tetragonal ScAu₄Zn₃ (P4/mmm, tetragonal) | r²SCAN | density 12.89 g/cm³ | mean distance to the nearest neighbour 2.760 Å | lattice constant a 4.515 Å | lattice constant c 6.504 Å | mean distance from the Sc site to its 8 nearest neighbours 2.829 Å